{"formula": "wolframite-type scandium tantalate", "sg": "P2/c", "case": "Mg atom occupying a Sc lattice site", "xc": "the study of a defect (r²SCAN, against HSE06's band edges, with one trapped carrier's self-interaction removed)", "dopant formation energy ΔEf at EF = E_VBM + Eg/2 [eV]": -0.27}
{"formula": "Bi3O6Y", "sg": "R-3", "case": "Pb atom occupying a Bi lattice site", "xc": "the study of a defect (r²SCAN, against HSE06's band edges)", "dopant formation energy ΔEf at EF = E_VBM + Eg/2 [eV]": -0.10}
{"formula": "AsCa12Ga11N36Si12", "sg": "P1", "case": "B atom occupying a Si lattice site", "xc": "the study of a defect (r²SCAN, against HSE06's band edges)", "dopant formation energy ΔEf at EF = E_VBM + Eg/2 [eV]": 0.67}
{"formula": "Cs2CuNbOTe3", "sg": "P2_1/c", "case": "Sb atom occupying a Te lattice site", "xc": "the study of a defect (r²SCAN, against HSE06's band edges, with one trapped carrier's self-interaction removed)", "dopant formation energy ΔEf at EF = E_VBM + Eg/2 [eV]": 1.34}
{"formula": "AlBr4I2Ir", "sg": "P-1", "case": "Be atom occupying an Al lattice site", "xc": "the study of a defect (r²SCAN+rVV10, against HSE06's band edges, with one trapped carrier's self-interaction removed)", "dopant formation energy ΔEf at EF = E_VBM + Eg/2 [eV]": 0.63}
{"formula": "Ag4Al7GaNa4O16", "sg": "P1", "case": "Be atom occupying an Al lattice site", "xc": "the study of a defect (r²SCAN, against HSE06's band edges, with one trapped carrier's self-interaction removed)", "dopant formation energy ΔEf at EF = E_VBM + Eg/2 [eV]": 1.44}
{"formula": "AlNSZn", "sg": "Pca2_1", "case": "Be atom occupying an Al lattice site", "xc": "the study of a defect (r²SCAN, against HSE06's band edges)", "dopant formation energy ΔEf at EF = E_VBM + Eg/2 [eV]": 0.94}
{"formula": "HfI18Mg3Sn4", "sg": "C2", "case": "In atom occupying a Sn lattice site", "xc": "the study of a defect (r²SCAN+rVV10, against HSE06's band edges)", "dopant formation energy ΔEf at EF = E_VBM + Eg/2 [eV]": 0.39}
{"formula": "CdCs2O7Zn5", "sg": "Pmn2_1", "case": "Li atom occupying a Zn lattice site", "xc": "the study of a defect (r²SCAN+rVV10, against HSE06's band edges, with one trapped carrier's self-interaction removed)", "dopant formation energy ΔEf at EF = E_VBM + Eg/2 [eV]": 0.04}
{"formula": "Mg2O4Pb", "sg": "Fd-3m", "case": "Li atom occupying a Mg lattice site", "xc": "the study of a defect (r²SCAN, against HSE06's band edges, with one trapped carrier's self-interaction removed)", "dopant formation energy ΔEf at EF = E_VBM + Eg/2 [eV]": 1.97}
{"formula": "Be2GaN4P", "sg": "I-4", "case": "Li atom occupying a Be lattice site", "xc": "the study of a defect (r²SCAN, against HSE06's band edges, with one trapped carrier's self-interaction removed)", "dopant formation energy ΔEf at EF = E_VBM + Eg/2 [eV]": 0.56}